First-principles data

1. hydroxylated α-Al2O3(0001), with 15.3 bridging OH per nm², Al atom (bonded to C and 2 Cl, and to O of the surface) of intact adsorbed AlMeCl2, coverage 0.73 per nm²: HSE06 ΔSCF on r²SCAN+rVV10 geometries (remark: its lab check passed, but had no case like this) binding energy offset of the aluminum 2p3/2 photoemission peak from the substrate's own peak 1.20 eV